Computed values

| crystal | symmetry | case | method | remark | result |
|---|---|---|---|---|---|
| h-boron nitride | P6_3/mmc | substitutional oxygen impurity at the nitrogen site next to a substitutional silicon impurity at the boron site (O_N–Si_B), at the measured lattice, charge 0, atom: O with 2 B at 1.44 Å and 1 Si at 1.91 Å, part of the defect | DFT (r2SCAN) | - | Bader charge of O (ground state) -1.67 e |
| Hf(NMe2)4 adsorbed on GaN(0001), with H on three in four of the top Ga atoms | - | coverage 0.95 per nm², intact | r2SCAN+rVV10 | the slab has an unscreened polarization field; a bond of the surface opens | deformation energy of the surface 2.11 eV; deformation energy of the adsorbate 2.71 eV; interaction energy of the deformed adsorbate and surface -7.58 eV; nonlocal dispersion term of the adsorption energy -1.11 eV |
| hydroxylated monoclinic ZrO2(-111), with 4.5 bridging OH per nm² | - | surface Zr atom (bonded to 6 O, and to O of the adsorbate; 1.6 Å below the adsorbate-free surface's top heavy atom) beside intact adsorbed N2O, coverage 0.75 per nm² | r2SCAN ΔSCF on r2SCAN+rVV10 geometries | its lab check passed, but had no case like this; its calibration, in a metal, may not carry over; less sure for a transition metal in a compound | core-level Zr 3d5/2 binding energy (from the vacuum level of the adsorbate-free surface, calibrated to one measured line) 185.92 eV |
| CuAu-I ordered GaInAs2 | P-4m2 | substitutional beryllium impurity at the gallium site next to an arsenic vacancy (Be_Ga–V_As), In and Ga in alternate (001) planes (the real alloy is mostly random), charge +2, atom: Be with 3 As at 2.21 to 2.23 Å, part of the defect | PBEsol ΔSCF on r2SCAN geometries | such values missed their lab check, which had only other elements; one k-point can split like atoms by about 0.3 eV | core-level Be 1s binding-energy shift (relative to Be on Ga's site at charge -1) 0.80 eV |
| exchange reaction TaH2(CH3)Cl2(g) + SiH4(g) → TaH3Cl2(g) + SiH3CH3(g) | - | - | ωB97M-V//ωB97X-D3(BJ) | not checked against measurements | reaction enthalpy at 298 K -4.8 kJ/mol; Gibbs energy of reaction at 100 °C and 1 bar -10.2 kJ/mol; Gibbs energy of reaction at 200 °C and 1 bar -12.2 kJ/mol; Gibbs energy of reaction at 300 °C and 1 bar -14.4 kJ/mol; Gibbs energy of reaction at 400 °C and 1 bar -16.5 kJ/mol |
| As vacancy near the interface of Al0.25Ga0.75As strained in-plane to the GaAs(001) lattice | - | 9.2 Å into the GaAs from interface 1, at a site bonded to 4 Ga | DFT (r2SCAN) | one site in one model; a metastable level in HSE06; the defect moves or rebonds away from this site; not converged with the cell's size; the same calculation in HSE06 missed its lab check | transition level above valence band of GaAs (-1/-2) 0.74 eV; transition level above valence band of GaAs (-2/-3) 0.50 eV |
| gallium monoarsenide | - | substitutional zinc impurity at the gallium site next to an arsenic vacancy (Zn_Ga–V_As), charge -1, spin 1/2, about Cs symmetry, nucleus: As with 4 Ga at 2.44 to 2.49 Å, 2.49 Å from the atom with the most spin, mean of 2 alike | PBEsol on HSE06 geometries | this charge is never the stable one; the isotropic part lacks core polarization; in a test radical the isotropic part was over 25% off the all-electron value | isotropic ⁷⁵As hyperfine coupling a 114 MHz; axial ⁷⁵As hyperfine coupling b (A∥ = a + 2b) 15.2 MHz |
| CN adsorbate on delta-Ni2Si(100) indexed with b < a < c, Ni termination, precovered with SiCl at 8.6 nm⁻² | - | 1.05 nm² cell | optB88-vdW//rev-vdW-DF2 | the same calculation in rev-vdW-DF2 missed its lab check on clean surfaces; the layer has a lower arrangement that the search missed | formation energy (against CH4(g), NH3(g) and H2(g)) 3.45 eV; change in adsorption energy from the clean surface (positive if weaker) 1.56 eV |